2nd TS of Ta-O scission in Ta$_{2}$O$_{5}$ wet etching (etchant HF, water solvent, cluster model TaO(OH)$_{2}$-OTaO(OH)$_{2}$), 4 further explicit waters, etchant at 1 mol/L, a path on which the metal first binds the new group; at this point: 2 H transfers by ωB97M-V/SMD//B3LYP-D4 -> Ta-O Wiberg bond order (bond to the leaving group) 0.56, IAO atomic charge at the Ta centre 1.96 e, leaving-oxygen IAO charge -0.85 e
SiH$_{2}$I$_{2}$ adsorbed on silicon-terminated NiSi$_{2}$(111) after deposition of 15.6 at./nm² of silicon, periodic surface cell of 1.15 square nanometres by rev-vdW-DF2 -> r(I–Si) within the adsorbate 2.46 angstrom, r(Si–H) within the adsorbate 1.49 angstrom
a-In–Ga–Zn–O with cation ratio In:Ga:Zn = 1:4:1, O atom (neighbours Ga at 1.86 Å (which has 5 O), Ga at 1.86 Å (3 O); 3.15 Å from the defect) at an O vacancy (charge 0; the missing O was bonded to 3 Ga; nearest metals Ga at 1.5 Å, Ga at 1.7 Å, Ga at 2.5 Å, Ga at 3.3 Å and Ga at 3.5 Å), broadening of 1 eV, energy axis shifted so the ZnO peak matches experiment by r2SCAN with a full core hole (remark: not checked against measurements; a learned potential made the glass) -> oxygen K-edge photoabsorption cross section at peak 1 of 5 1.18 Mb, σ$_{abs}$ at O K-edge peak 2 of 5 0.81 Mb, O K-edge XANES intensity at the top of peak 3 of 5 (as a cross section) 0.58 Mb, O K-edge XAS intensity at the top of peak 4 of 5 (as a cross section) 0.42 Mb, O K-edge XAS intensity at the top of peak 5 of 5 (as a cross section) 0.41 Mb
the gas-phase protolysis Pt(NH2)F5 + NH3 → Pt(NH2)2F4 + HF by transition-state theory with Eckart tunneling on PBE0-D3(BJ)//ωB97X-D3(BJ) (remark: the same calculation in ωB97M-V missed its lab check on rates; needs a change of spin, so may be far slower; overstated, as the saddle lies below the reactants; a path in another spin may be far faster; strong spin-orbit coupling is left out) -> log10 k$_{HPL}$ (triplet pathway, T = 100 °C, k in cm³/molecule/s) -14.1, log10 k$_{HPL}$ (triplet pathway, T = 200 °C, k in cm³/molecule/s) -13.7, log10 k$_{HPL}$ (triplet pathway, T = 300 °C, k in cm³/molecule/s) -13.4, log10 k$_{HPL}$ (triplet pathway, T = 400 °C, k in cm³/molecule/s) -13.1
a-In–Ga–Zn–O with cation ratio In:Ga:Zn = 1:1:2, In atom (bonded to 6 O; 3.90 Å from the defect) at an O vacancy (charge +2; the missing O was bonded to 2 In and 2 Zn; nearest metals Zn at 2.3 Å, In at 2.3 Å, In at 2.3 Å, Zn at 2.8 Å and Zn at 3.2 Å) by LAK on r2SCAN geometries (remark: such values missed their lab check, which had only other elements; a learned potential made the glass) -> ¹¹⁵In C_Q -179 MHz
sphalerite (zinc(II) sulfide), substitutional Mn on the Zn site ($\mathrm{Mn_{Zn}}$), ground-state structure at each charge state q by r²SCAN (remark: not checked against measurements) -> relaxation volume ΔV$_{rel}$ of the 0 charge state 4.2 Å^3, rate of change of formation energy with (001) in-plane biaxial tensile strain at charge 0 -17 meV/%, strain coefficient of the formation energy for uniaxial stress along [110], tension positive, charge state q = 0 -9 meV/%
c-silicon, Al–Zn defect pair ($\mathrm{Al_{Si}}$–$\mathrm{Zn_{Si}}$), ground-state structure at each charge state q by HSE -> lowest eigenvalue of the elastic dipole tensor in charge state 0 (positive for lattice expansion) -1.5 eV, P$_{2}$ (q = 0), elastic dipole tensor eigenvalue with P$_{1}$ ≤ P$_{2}$ ≤ P$_{3}$ (positive for expansion) 6.2 eV, elastic dipole tensor, max. principal value (q = 0, > 0 for expansion) 12.7 eV
gaseous SbH(tBu)2, name: bis(tert-butyl)hydridoantimony by PBE0-D3(BJ)//ωB97X-D3(BJ) (remark: not checked against measurements; the ion is at best metastable) -> adiabatic electron affinity -0.32 eV, vertical detachment energy of the anion 0.59 eV
gaseous ZrCl2(OH), name: dichloro(hydroxo)zirconium by binary-encounter-Bethe (BEB) theory on G0W0 levels//ωB97X-D3(BJ) (remark: not checked against measurements) -> k$_{ion}$ (Maxwellian electrons, k$_{BT}$ = 2 eV) 5.2e-16 m³/s, k$_{ion}$ (Maxwellian electrons, k$_{BT}$ = 3 eV) 3.6e-15 m³/s, k$_{ion}$ (Maxwellian electrons, k$_{BT}$ = 5 eV) 2.1e-14 m³/s, k$_{ion}$ (Maxwellian electrons, k$_{BT}$ = 10 eV) 1e-13 m³/s
Fe_Mo-V_Se defect pair in a free-standing 2H-MoSe$_{2}$ monolayer by HSE (remark: not checked against measurements) -> E$_{b}$ (isolated defects minus complex) for neutral defects 1.33 eV
near-interface O vacancy in GeO$_{2}$/Ge(111), 4.7 Å deep in amorphous GeO$_{2}$ measured from interface 1, site bonded to 2 Ge atoms, Fermi level at the VBM of Ge, O$_{2}$ molecules as reservoir by r²SCAN (remark: one site in one model; not checked against measurements) -> formation energy (q = +2) 5.28 eV, formation energy (q = +1) 4.87 eV, formation energy (q = 0) 3.10 eV
the reaction Al(N(CH3)2)2(Cp)* → Al(N(CH3)2)2* + (Cp)* on Al/Cu-terminated η2-CuAl(001) (axes b < c < a) by optB88-vdW//rev-vdW-DF2 (remark: the same calculation in rev-vdW-DF2 missed its lab check; the barrier may be too low, as DFT didn't follow the whole path) -> transition-state energy relative to the gas-phase reactant -2.55 eV
6-layer stack of WSe$_{2}$ in AbA BcB CaC AbA BcB AbA stacking, stacking order: bottom → top, anions: uppercase by rev-vdW-DF2 (remark: not checked against measurements; sensitive to the choice of valence shells) -> out-of-plane distance between the interfacial atomic planes of layers 1 and 2 from the bottom 3.182 angstrom, out-of-plane distance between the interfacial atomic planes of layers 2 and 3 from the bottom 3.183 angstrom, out-of-plane distance between the interfacial atomic planes of layers 3 and 4 from the bottom 3.185 angstrom, out-of-plane distance between the interfacial atomic planes of layers 4 and 5 from the bottom 3.183 angstrom, out-of-plane distance between the interfacial atomic planes of layers 5 and 6 from the bottom 3.182 angstrom
Ga$_{2}$O$_{3}$ (amorphous), Ga atom (bonded to 5 O; 3.14 Å from the defect) at an O vacancy holding two H (charge 0; as two H on metals; the missing O was bonded to 3 Ga; nearest metals Ga at 1.6 Å, Ga at 2.0 Å, Ga at 2.1 Å, Ga at 3.0 Å and Ga at 3.6 Å) by HSE06 on r2SCAN geometries (remark: such values missed their lab check; a learned potential made the glass) -> ⁷¹Ga QCC (C_Q) 19.9 MHz
Al(CH3CH(CH2)CH3)3 adsorbed on Al/Ni-terminated NiAl(110) precovered with 1.8 dmap per nm², 1.64 nm² cell, dmap: 1-dimethylamino-2-propoxide by r2SCAN+rVV10//rev-vdW-DF2 (remark: the same calculation in rev-vdW-DF2 missed its lab check on clean surfaces; an adsorbed state may be short-lived; the clean surface was searched harder than the layer; it binds differently on the clean surface) -> change in adsorbate binding energy from the clean surface (positive = weakened, negative = strengthened) 0.65 eV
reaction Ru(acac)2(CO)2* → Ru(acac)2(CO)* + CO* on Ru(0001) precovered with 5.0 CH3 per nm², 1.59 nm² cell, acac: acetylacetonate by RPBE//rev-vdW-DF2 (remark: any barrier to entering the layer is left out) -> transition-state energy relative to the gas-phase reactant 2.56 eV
reactant complex of the gas-phase protolysis Ta((CH3)3CN)(N(CH3)2)3 + (CH3)2NNH2 → Ta(CH3N(CH3)NH)((CH3)3CN)(N(CH3)2)2 + HN(CH3)2, spin-zero state by ωB97X-D3(BJ) -> separation of the hydrogen and nitrogen atoms between which the reaction forms a bond 2.41 angstrom, H-N MBO (bond formed on reaction) 0.00
fluorinated monoclinic HfO$_{2}$(001) surface with 7.6 bridging F atoms per nm², intact adsorbed acetylacetone (enol), adsorbate coverage of 0.95 per nm² by r2SCAN on r2SCAN+rVV10 geometries (remark: one of several forms of this termination; the surface is metastable, as it has a lower form) -> vacuum level with the adsorbate relative to that of the adsorbate-free surface -1.47 eV
an extra Rh atom in amorphous Al2SiO5, charge +3, Fermi level at mid-gap, mean over cells' lowest sites by PBEsol on r2SCAN geometries (remark: not checked against measurements; a learned potential made the glass) -> insertion energy relative to bulk Rh 5.89 eV, E$_{sol}$ vs. isolated Rh atom -0.78 eV
tetragonal Ti$_{2}$CN (I4$_{1}$/amd), Os interstitial ($\mathrm{Os_{i}}$), ordered alloy by optB86b-vdW on r2SCAN geometries (remark: not checked against measurements) -> heat of solution of Os from bulk osmium 9.93 eV
Si$_{0.5}$Ge$_{0.5}$(100)(2×1) with two Cl per dimer (one on each atom), etch step (*Ge)2SiCl2 + H(g) → (*Ge)SiHCl2 + *Ge• (H• breaking the Si-Ge back bond, from the Si side; once the site has reacted with 1 Cl2), before its 2.43 Å bond breaks, one Si at the site has bonded neighbors Cl at 2.03, 2.09 Å and Ge at 2.37, 2.43 Å, simulation cell area 1.22 nm² by r2SCAN+rVV10 (remark: includes the strain of a crowded layer; one random arrangement of the alloy) -> dipole change Δμ per cell along the outward surface normal (adsorbed-product state minus starting surface) 0.00 e Å
diamond-cubic Ge (Fd-3m), In on Ge's site next to a vacancy of Ge, at the measured lattice, charge 0, spin 1/2, about C2h symmetry by HSE (remark: probably depends on the cell's size; sensitive to the k-mesh) -> sum of Ge atomic spin populations 1.00 electrons, sum of In atomic spin populations 0.00 electrons
gas-phase abstraction Cu(P(CH3)3)(acac) + OH → Cu(P(CH2)(CH3)2)(acac) + H2O, acac: acetylacetonate by ωB97X-D3(BJ) -> molar activation entropy from infinitely separated reactants along the doublet reaction path at 1 bar and 298 K -150.7 J/(mol K), zero-point energy of the doublet transition state relative to the separated reactants 5.2 kJ/mol
gas-phase protolysis PtH2(MeCp)(CH3) + H2 → PtH3(MeCp) + CH4 by PW6B95-D3(BJ)//ωB97X-D3(BJ) (remark: the same calculation in ωB97M-V missed its lab check on activation energies; part of the path wasn't followed, so the barrier may be higher) -> enthalpy barrier at 298 K with respect to the free reactants on the singlet potential energy surface 190.8 kJ/mol